First-principles data

crystal  space group  case  method  remark  result  experiment
ordered Mo0.5W0.5Se3  #99  -  AM05  doubtful  DOS within ~0.2 eV of EF 0.298 states/eV per atom  -
NiPdSn2  #11  -  HSE06 hybrid DFT  -  DOS within ~0.2 eV of EF 0.295 states/eV per atom  -
Ir2Si  #189  -  DFT-LDA  -  DOS within ~0.2 eV of EF 0.881 states/eV per atom  -
Y2Co5P2  P4/mmm  +1.5% biaxial strain in the (001) plane  optB86b-vdW  -  DOS within ~0.2 eV of EF 0.637 states/eV per atom; spin polarization ratio near the Fermi energy -29.87 %; maximum spin magnetic moment on a single atom 0.439 Bohr magnetons  -
NiIr2Se4  #12  -  r2SCAN meta-GGA  -  DOS within ~0.2 eV of EF 0.722 states/eV per atom  -
Ca2Pt2Al  #71  uniaxial [001] strain of -0.75%  DFT (PBEsol)  -  DOS within ~0.2 eV of EF 0.427 states/eV per atom; energy difference ΔE with respect to the unstrained lattice 0.367 meV/atom; applied uniaxial stress (σ > 0 for tension) -0.653 GPa  -
FeMg6Ge2  P-62m  -4.5% biaxial strain in the (11-20) plane  BEEF-vdW  -  DOS within ~0.2 eV of EF 0.367 states/eV per atom; spin polarization ratio near the Fermi energy -8.83 %; maximum spin magnetic moment on a single atom 1.993 Bohr magnetons  -
Pt2VS6  #12  -  rVV10  -  DOS within ~0.2 eV of EF 0.467 states/eV per atom; spin polarization ratio near the Fermi energy 91.73 %; maximum spin magnetic moment on a single atom 1.065 Bohr magnetons  -
Sc2RhCoGa4  #38  -  DFT-LDA  -  DOS within ~0.2 eV of EF 0.714 states/eV per atom  -
Y3TiN  #221  -  r2SCAN meta-GGA  doubtful: two programs disagree under PBEsol  DOS within ~0.2 eV of EF 0.562 states/eV per atom; maximum spin magnetic moment on a single atom 1.569 Bohr magnetons  -
gamma-Ni  -  biaxial ε∥ = +1.5%, (110) plane  DFT-LDA  -  DOS within ~0.2 eV of EF 1.684 states/eV per atom; mean Fermi velocity ⟨vF⟩ 2.812 10⁵ m/s; spin polarization ratio near the Fermi energy -78.88 %; maximum spin magnetic moment on a single atom 0.609 Bohr magnetons; MAE per atom (> 0 for easy axis) 0.027 meV/atom; MAE density (easy axis if positive) 0.423 MJ/m³  unstrained Ni (Fm-3m): magnetic anisotropy constant -0.0051 MJ/m³ (single crystal, 293 K); unstrained Ni (fcc, Fm-3m): ordered moment 0.6 μB (for Ni, 0 K, neutron diffraction)
La2Al2Pb3Ge  #156  -  DFT (PBEsol)  -  DOS within ~0.2 eV of EF 0.551 states/eV per atom  -
TiFeCoIn  #216  -  DFT-LDA  -  DOS within ~0.2 eV of EF 0.296 states/eV per atom; mean Fermi velocity ⟨vF⟩ 2.269 10⁵ m/s  -
Y4LuP5  #87  -  DFT (PBEsol)  -  DOS within ~0.2 eV of EF 0.118 states/eV per atom  -
PtAu5  #12  -  DFT (PBEsol)  -  DOS within ~0.2 eV of EF 0.354 states/eV per atom  -
TaTiMoPd  #99  +3% [100]/[001] shear strain  DFT (PBEsol)  -  DOS within ~0.2 eV of EF 0.779 states/eV per atom; mean Fermi velocity ⟨vF⟩ 3.453 10⁵ m/s; energy difference ΔE with respect to the unstrained lattice 2.711 meV/atom; stress in shear 1.835 GPa  -